crystal  space group  method  band center of the strongest IR absorption [cm-1]  infrared intensity IIR of the strongest IR-active phonon [km/mol]  total integrated IR intensity [km/mol]  maximum polar LO phonon wavenumber [cm-1]
mercury(II) tellurite  P1̄, no. 2  r²SCAN  609  522  3114  737
Ir1 La2 O6 Sr1  P2₁/c, no. 14  PBEsol+U  353  1111  8615  631
Mo1 O5 Si1 Sr1  C2/c, no. 15  r2SCAN+U and PBEsol+U  610  2745  9919  975
rhombohedral lanthanum ferrite  R3̄c, no. 167  r2SCAN+U and HSE06  297  2446  5544  667
Ag2 O12 Sr1 V4  P4/nbm, no. 125  r²SCAN  763  8667  15552  965
Cr3 Ni1 O16 P4  Pm, no. 6  r2SCAN+U and HSE06  1201  2700  22077  1302
Al2 Mg2 Se5  P3̄m1, no. 164  r2SCAN+rVV10 and r2SCAN  285  1289  3214  480
barium manganese fluoride  Cmc2₁, no. 36  PBEsol+U  193  321  1438  459
Ag1 O1 Te1 Y1  P4/nmm, no. 129  r²SCAN  332  1544  2924  532
Al1 Ga1 Se4 Zn1  I4̄, no. 82  r²SCAN  334  666  1719  395
calcite-type ScBO3  R-3c  r²SCAN  1212  2880  5541  1383
Ga3 Rb1  I4̄m2, no. 119  r²SCAN  144  85.8  271  270
alpha-Sr2VO4  I4/mmm  PBEsol+U  127  2549  9125  701
Ag₂ZnAlF₇ weberite  -  r²SCAN  530  450  2838  681
Ge1 Se3 Sr1  C2/m, no. 12  r2SCAN+rVV10 and r2SCAN  316  270  973  339
Ba1 Mg1 O6 Sr1 W1  F4̄3m, no. 216  r²SCAN  294  5444  9549  740
Cl5 In2 Pr1  Pnma, no. 62  r2SCAN+rVV10 and r2SCAN  83  216  1772  252
Al1 C2 Li1 N4  Pbcn, no. 60  r²SCAN  2174  4389  8727  2311
Zn4TeSe2S  I-42m  r²SCAN  199  518  1665  312
F1 P1 S3  Pc, no. 7  r2SCAN+rVV10 and r2SCAN  463  301  1192  879
B2 Ba1 S4  Cc, no. 9  r²SCAN  875  472  2513  916
beryllium sulfate  I4̄, no. 82  r²SCAN  1136  1668  4790  1270
Au1 F5 Zn1  P1̄, no. 2  r²SCAN  553  407  1424  644
Ca2 Ge3 O8  C2/m, no. 12  r²SCAN  379  2358  8640  748
Ga1 In2 Mn1 O6  P1, no. 1  r2SCAN+U and HSE06  466  1572  7651  686
Bi2 Ge1 O5  C2/c, no. 15  r²SCAN  352  744  8074  804
lutetium pyrosilicate  P4₃2₁2, no. 96  r²SCAN  828  1905  8733  1084
tritin octafluoride  P2₁/c, no. 14  r2SCAN+rVV10 and r2SCAN  360  421  3673  605
Al1 O6 V1 Y2  P2₁/c, no. 14  r2SCAN+U and HSE06  452  1216  9334  747
H9 K1 Na1 Re1  Pnma, no. 62  r²SCAN  1877  1164  4206  2095
Li2In2GeSe6  Cc  r2SCAN+rVV10 and r2SCAN  307  392  2681  331
CuH₁₀C₁₀P₂O₂I  C2, no. 5  r2SCAN+rVV10 and r2SCAN  3537  1082  4243  3554